Within r²SCAN, TiTaNbAl9 [Fmm2] is found to have an electron-phonon mass enhancement parameter λ of 0.148 and an electron MFP at 300 K of 15.64 nm.
YZr2N3 [I4/mmm] was studied in HSE, where its calculated energy band gap equals 0.0 eV.
C4N6 [Cmce] (at 2 gigapascals) was studied in r2SCAN+D3(BJ), where its lowest zone-centre optic mode frequency (negative when imaginary) equals 80.32 cm^-1.
Within GGA-PBEsol, TiIrGe [P-6m2] (-0.75% uniaxial strain along [0001]) is found to have a lowest zone-centre optic mode frequency (negative when imaginary) of 109.1 cm^-1.